Computed values

compound  case  method  remark  ground-state IAO charge of N [e]
Si3N4 on the polar faces of GaN  N atom (bonded to 4 Ga at 1.91 to 2.00 Å; 2.4 Å from the defect's centre; 3.2 Å into the GaN from the interface at the N face (000-1) of GaN) at interstitial H (charge -1; 4.6 Å into the GaN from the interface at the N face (000-1) of GaN) in a stack  HSE  one small model of the interface  -0.87